Computed values

r2SCAN0 gives ordered CaS₀.₇₅Se₀.₂₅ [No. 123] a theoretical E_g of 4.2 eV.